Calculated properties

Task: estimate the DFT-HSE06 result for a neutral barium-site vacancy (VBa) in Ba2CaRuO6 (I4/m, No. 87) (30-atom cell) (remark: not the ground state).
Answer: density of states within about 0.4 eV of the Fermi energy 0.071 states/eV per atom, spin polarisation in the vicinity of the Fermi level 84.44 %, net spin magnetisation per cell 4 Bohr magnetons and largest local magnetic moment (spin contribution) 1.149 Bohr magnetons

Task: estimate the HSE06+D3(BJ) result for iodine on the selenium site (ISe) in skippenite (Bi2Se2Te) (1 in 14) (remark: doubtful).
Answer: energy of substitution 0.25 eV

Q: What does DFT-PBEsol give for tellurium on the bismuth site (TeBi) (site 1 of 2) in Rb3KNa2Bi2 (P3m1, No. 156) (1 in 8)?
A: The energy of substitution is -1.07 eV.

Task: estimate the DFT-PBEsol result for bismuth on the silver site (BiAg) (site 1 of 2) in Ag3AsS4 (Pmn2_1, No. 31) (1 in 12).
Answer: theoretical largest spacing between adjacent energy levels near the Fermi level 0.703 eV and theoretical energy of the lowest unoccupied state relative to the highest occupied state 0.703 eV

Task: estimate the DFT (LDA) result for Ti4Ir7Si6 (Im-3m, No. 229).
Answer: density of states within about 0.4 eV of the Fermi energy 0.688 states/eV per atom

Task: estimate the DFT-HSE06 result for SnPbSe2 (Pmc2_1, No. 26).
Answer: theoretical energy gap 1.02 eV

Task: estimate the DFT (LDA) result for nickel on the rhodium site (Ni_{Rh}) in L10 VRh (1 in 16).
Answer: density of states within about 0.4 eV of the Fermi energy 1.096 states/eV per atom

Task: estimate the DFT-PBEsol result for the (0001) face of Fe7Ni2 (P-3m1, No. 164) (21.9 Å film).
Answer: E_surf 3.05 J/m2

Task: estimate the DFT-r2SCAN result for manganese on the copper site (MnCu) in La2Rh3CuAl4 (P-4m2, No. 115) (1 in 4).
Answer: density of states within about 0.4 eV of the Fermi energy 0.684 states/eV per atom, spin polarisation in the vicinity of the Fermi level -1.78 %, net spin magnetisation per cell 2.526 Bohr magnetons and largest local magnetic moment (spin contribution) 3.678 Bohr magnetons

Task: estimate the r²SCAN+D3(BJ) result for the (110) face of Cs2RuCl6 (Fm-3m, No. 225) (14.3 Å film).
Answer: magnetization M 0.22 μB per atom

Q: What does DFT-HSE06 give for the (100) face of Pd2ZnIn2 (P4/mbm, No. 127) (6.9 Å film) (remark: doubtful: it includes the strain energy of another functional's geometry)?
A: The E_surf is 1.32 J/m2.

Q: What does DFT-HSE06 give for Cu5AgSn2Sb2 (Pm)?
A: The V/N is 18.1 Å³ per atom.

Task: estimate the DFT-r2SCAN result for a sheet of OsOCl2 (Immm) (1 layer) (remark: doubtful).
Answer: work function 5.15 eV

Q: What does DFT-HSE06 give for fluorine on the oxygen site (FO) (next to 1 Nb) in Li2TaNbO6 (Pmm2, No. 25) (1 in 18) (remark: doubtful: it includes the strain energy of another functional's geometry)?
A: The energy of substitution is -0.26 eV.

Q: What does PET-OMat-S (machine-learned potential) give for a neutral chromium-site vacancy (v_{Cr}) (site 1 of 3) in V4Cr3Ga (P4/mmm, No. 123) (32-atom cell, from the pure elements)?
A: The ΔE_f is 2.50 eV.

Q: What does PBEsol+DMFT give for CoPdP (P4/nmm, No. 129)?
A: The highest long-lived on-site d-electron moment in the paramagnetic (PM) phase is 0.027 Bohr magnetons and the max. instantaneous d moment is 1.353 Bohr magnetons.